Calculated properties

We ran DFT-r2SCAN on As on O's site in monoclinic HfO2 (P21/c) (on the O site with 3 Hf neighbours at a mean 2.08 Å, net spin 0 μB at charge +3 and 1 μB at charge +2, in a metastable form at charge +3) (remark: it has rearranged away from the named sites; one charge is never the lowest (negative U); the host also self-traps holes; such energies were too low in their lab check) and found that its vertical photoluminescence energy for hole capture at charge +2 is 0.51 eV and its vertical optical ionization energy, hole to the valence band, initial charge state +3 is 3.52 eV.